Compound & Space group & Functional & Modulus of rigidity (G) [GPa] & Modulus of elasticity in tension [GPa] \\
\hline
calcium cobalt iron oxide (Ca₃Co₃Fe₂O₁₂) & I4₁/acd, #142 & r2SCAN+U & 70 & 179 \\
YNi4Au & F-43m & r²SCAN & 70.6 & 185 \\
Cs2MnTe2 & Ibam & r2SCAN+rVV10 & 4 & 12 \\
half-Heusler LiSbZn & - & r2SCAN+rVV10 & 32 & 79 \\
La3Sb2Te & Immm & r²SCAN & 32 & 81 \\
GdCuSb2 & P4/nmm & r²SCAN & 30 & 79 \\
CdO₃P & R3̄, #148 & r2SCAN+rVV10 & 20 & 52 \\
CrRu₃ intermetallic & P6₃/mmc, #194 & r²SCAN & 147 & 366 \\